First-principles data

crystal	case	theory	remark	result
amorphous SiO2 surface with an OH density of 4.1 nm⁻²	reaction O-H* + SiMe2(C2H4CF3)(NMe2) → O-SiMe2(C2H4CF3)* + HNMe2 (SiMe2(C2H4CF3)(NMe2) = (dimethylamino)dimethyl(3,3,3-trifluoropropyl)silane), A = 1.45 nm² per cell	r2SCAN+rVV10	this method missed its lab check on barriers; one patch of a glass that a learned potential made; the saddle may be that of another motion; the slab has a lower form	activation barrier relative to the adsorbed state 0.47 eV; apparent barrier (transition state vs. separated reactants) -0.69 eV
H-covered Si(001)-2×1 with rebonded SB steps	reaction SiHCl3(g) + H* → SiHCl2* + HCl(g) (exchange with a surface group; the two bonds swap partners) at a surface Si atom that is rebonded to a step, A = 4.73 nm² per surface cell	rev-vdW-DF2//r2SCAN+rVV10	not checked against measurements	Ea from the adsorbed state 1.72 eV; apparent activation energy (TS relative to the separated reactants) 1.40 eV; Eb,rev referenced to the adsorbed products 1.14 eV; overall energy barrier including desorption (largest rise from any state to a later one) 1.72 eV